We ran r²SCAN-D4//ωB97X-D3(BJ) on the gas-phase ion-pair formation e⁻ + Cu(acac)(py) → Cu(acac)⁻ + pyridine⁺ + e⁻ (acac: acetylacetonato, py: pyridine) (remark: not checked against measurements) and found that its minimum energy thermochemically required for the reaction at 0 K is 9.86 eV.
When the gas-phase ion-pair formation e⁻ + MnCp(CO)2(NCMe) → MnCp(CO)(NCMe)⁻ (rearranged) + CO⁺ + e⁻ (NCMe: acetonitrile) is calculated with PBE0-D3(BJ)//ωB97X-D3(BJ) (remark: not checked against measurements; the double hybrid and the other functionals disagree; a ground state's spin is unsure), the minimum energy thermochemically required for the reaction at 0 K is 14.45 eV.
We ran B2GP-PLYP-D3(BJ)//ωB97X-D3(BJ) on the gas-phase dissociative electron attachment e⁻ + PMe2(SiMe3) → PMe2 + SiMe3⁻ (remark: not checked against measurements) and found that its minimum energy thermochemically required for the reaction at 0 K is 2.26 eV.
We ran CCSD(T)//ωB97X-D3(BJ) on the gas-phase dissociative electron attachment e⁻ + Mg(OAc)2 → Mg(OAc) + OAc⁻ (remark: not checked against measurements) and found that its minimum energy thermochemically required for the reaction at 0 K is 2.44 eV.